DFT results

compound & case & theory & remark & result \\
\hline
gaseous RhO⁻ & triplet, anion of: rhodium monoxide & PBE0-D3(BJ)//ωB97X-D3(BJ) & - & ΔE_elec (quintet − triplet) 0.38 eV \\
surface-bound CH3C(CH2)NCCH3 on aluminum-terminated θ-CuAl2(001) & - & optB88-vdW//rev-vdW-DF2 & the same calculation in rev-vdW-DF2 missed its lab check & E_f [CH4(g)/NH3(g)/H2(g) reference] 3.77 eV \\
the gas-phase reaction Sn(NEt2)2 → SnH(NEt2) + EtN=CHMe & - & PBE0-D3(BJ) & not checked against measurements & enthalpy of reaction at 298 K 107.4 kJ/mol; ΔS_rxn at 298 K and 1 bar 196 J/(mol K) \\
initially bare α-Al2O3(0001) slab carrying 10.2 adsorbed HF per nm² & 1.37 nm² slab cell & r²SCAN+rVV10 & a rebuilt layer, which a real surface needn't reach; from a provisional projection & initial mean ICOHP of the O–Al back bonds that survive modification, for surface O that ends up lifted and bonded to 2 added H -6.94 eV; bond-averaged ICOHP after modification between a lifted surface O bound to 2 added H and the Al neighbours to which it is still back-bonded -5.43 eV \\
gaseous Ta(SiH3)Cl4⁻ & doublet, anion of: tetrachloro(silyl)tantalum & ωB97X-D3(BJ) & - & least positive Hirshfeld spin population of any chlorine atom 0.01; maximum Hirshfeld atomic spin population for Cl 0.08 \\
clean Si-Co-Si trilayer-terminated CoSi2(111) & C atom (bonded to 3 H and C; one of 4 alike) of intact adsorbed Si(OEt)4, coverage = 0.91/nm2 & r²SCAN ΔSCF on r²SCAN+rVV10 geometries & its lab check passed, but had no case like this; the hole is probably overscreened in this small cell & binding energy of the C 1s photoemission line (zero at the Fermi level, calibrated using one measured line) 285.13 eV \\
H3O⁺-mediated Ga–O bond hydrolysis in Ga(OH)F(H2O)–OGa(OH)2(H2O) (Ga2O3 cluster model) in aqueous solution & hydrolysis reaction, 3 additional explicit waters, etchant concentration 1 mol/L & ωB97M-V/C-PCM//B3LYP-D4 & this method missed its lab check; the metal has fewer neighbors than in many solids, so may react far more easily than its film; the metal may hold too few waters; ωB97M-V's barriers on metals are below measured ones; forms with a further bridge, which can be much lower, were left out & Gibbs free energy barrier at 25 °C (largest rise from the reactants or any preceding minimum) 40.7 kJ/mol; per-bond log10 TST rate (rate in s⁻¹) for 1 M etchant at T = 25 °C 5.7 \\
a-InGaZnO4 functionalized with OH at 6.9 groups/nm² & C atom (in C5H8InO3; bonded to H and 2 C) of the adsorbed product of the step O-In(acac)2* + H2O → O-In(OH)(acac)* + Hacac (earlier: In(acac)3 binds at O-H and loses acac as Hacac), coverage = 0.86/nm2 & PBEsol ΔSCF on r²SCAN+rVV10 geometries & not checked against measurements; one small patch, and a learned potential made the glass; the surface is metastable, as it has a lower form; the product may have lower forms & core-level C 1s binding-energy shift (relative to C bonded to H and 2 C in gaseous In(acac)3) -0.61 eV \\
Mo(110) surface with a 1/2 ML (2×1) oxygen overlayer in threefold sites & Cl atom (bonded to Ti; one of 2 alike) of intact adsorbed TiCl4, coverage = 0.89/nm2 & r²SCAN ΔSCF on r²SCAN+rVV10 geometries & not checked against measurements; partly dissociated, with a bond stretched by over 18%; at best metastable, as a reacted form is lower & Cl 2p3/2 core-level shift (CLS) from Cl bound to Ti in gas-phase TiCl4 after conversion to the vacuum scale by adding the adsorbate-free surface's work function -3.00 eV; ΔBE_initial(Cl 2p3/2) vs. Cl bonded to Ti in TiCl4(g), with Φ of the adsorbate-free surface added -0.70 eV; electronic relaxation part of the work-function-corrected chlorine 2p3/2 XPS shift vs. Cl attached to Ti in TiCl4 vapour (Φ of the adsorbate-free surface added) -2.30 eV \\
the aqueous cleavage of the Ge-Si bond of Ge(SiH3)(OH)2-SiH3 (a cluster model of SiGe) by H2F3⁻ & 3 further explicit waters, etchant at 1 mol/L, an alternative to the lowest path found, associative path & r²SCAN-D4/SMD//B3LYP-D4 & this method missed its lab check; ωB97M-V's barriers for Ge and SiGe are far above those from measured etch rates & Gibbs free energy barrier at 25 °C (largest rise from the reactants or any preceding minimum) 138.2 kJ/mol \\
electron-induced dipolar dissociation of gaseous NiFCl into F⁻ and NiCl⁺ & - & ωB97M-V//ωB97X-D3(BJ) & not checked against measurements & thermodynamic threshold (T = 0 K) 10.50 eV \\
Ni/Si-terminated NiSi(111) with one Ni atom 0.3 Å below the surface replaced by Nb & c > a > b cell setting, Nb does not stay on the site when relaxed & BEEF-vdW on rescaled rev-vdW-DF2 geometries & the same calculation in rev-vdW-DF2 missed its lab check on pure metals & reaction energy for substituting Nb for Ni, consuming solid Nb and forming ferromagnetic solid Ni 0.75 eV; E_seg (vs. equivalent site 4.0 Å deep, negative when this site is preferred) -0.78 eV \\